CsK2MnO4 (I-42m) / PBEsol / E_form: -1.74 eV/atom
Sn2PdSr (Pnma) / PET-OMAD-S (machine-learned potential) / E_form: -0.68 eV/atom
Sn4Ge2S3Te3 (P3m1) / PET-OMat-S (machine-learned potential) / E_form: -0.26 eV/atom
CoHf3 (Cmcm) / PBEsol / E_form: -0.23 eV/atom
Sn2AgNiPd4 (Pmmm) / HSE06 / E_form: -0.44 eV/atom
CoCdSe2 (P-4m2) / LDA (remark: not the ground state; doubtful: it includes the strain energy of another functional's geometry) / E_form: 0.16 eV/atom
Sc3S4 (I-43d) / PBEsol / E_form: -1.90 eV/atom
Si3Ge2Sn (I-4m2) / r2SCAN / E_form: 0.07 eV/atom
Hf4O4TeS3 (I4mm) / r2SCAN (remark: doubtful: it includes the strain energy of another functional's geometry) / E_form: -2.68 eV/atom
In3Ag2Ni (P3m1) / RPA@r2SCAN / E_form: 0.13 eV/atom
MnIr2Si (Fm-3m) / OFR2 / E_form: -0.39 eV/atom
CaKSbBr2Cl4 (C2) / LDA (remark: doubtful: it includes the strain energy of another functional's geometry) / E_form: -1.92 eV/atom